| Compound | Symmetry | Case | Method | Remark | Result |
|---|---|---|---|---|---|
| tetragonal BiO2Y2 | I4/mmm, No. 139 | - | r2SCAN+rVV10 | - | density of states within about 0.4 eV of the Fermi level 0.119 states/eV per atom |
| orthorhombic AlAuCa | Pnma, No. 62 | neutral antisite Ca on the Au sublattice, calculated in a cell of 24 atoms | PBEsol | - | density of states within about 0.4 eV of the Fermi level 0.500 states/eV per atom |
| hexagonal Se3TaTeW | P-6m2, No. 187 | neutral Ta vacancy, calculated in a cell of 36 atoms | rev-vdW-DF2 | - | density of states within about 0.4 eV of the Fermi level 0.379 states/eV per atom |
| D03 AlCu3 | - | Li dopant on an Al site, substitution level 1/8 | PBEsol | - | density of states within about 0.4 eV of the Fermi level 0.271 states/eV per atom |
| Ba2ZnAl7 | P-4m2 | neutral Al interstitial, 40-atom cell | HSE06 | - | density of states within about 0.4 eV of the Fermi level 0.238 states/eV per atom |
| monoclinic F8Fe3H4O2 | C2/m, No. 12 | neutral O vacancy, calculated in a cell of 34 atoms | r2SCAN+rVV10 | not the ground state | density of states within about 0.4 eV of the Fermi level 0.233 states/eV per atom; spin polarisation near the Fermi level -100 %; net spin moment of the cell 28 μB; largest spin moment on one atom 4.075 μB |
| IrInO4 | P21/c | - | r2SCAN | - | density of states within about 0.4 eV of the Fermi level 0.499 states/eV per atom |
| CaNi3Si2 | P6/mmm | - | BEEF-vdW | - | density of states within about 0.4 eV of the Fermi level 0.561 states/eV per atom |
| tetragonal Cu3HfTi | P4/nmm, No. 129 | Ta dopant on a Hf site, substitution level 1/8 | optB88-vdW | - | density of states within about 0.4 eV of the Fermi level 0.508 states/eV per atom |
| V3S4 | P63/m | Cl substituting for S (4-fold site), 1 in 16 | LDA | - | density of states within about 0.4 eV of the Fermi level 0.556 states/eV per atom |
| Nb3Ru | P4/mmm | neutral Ru vacancy, 32-atom cell | HISS | - | density of states within about 0.4 eV of the Fermi level 0.537 states/eV per atom |
| monoclinic Au6La | C2/c, No. 15 | - | HSE06 | - | density of states within about 0.4 eV of the Fermi level 0.326 states/eV per atom |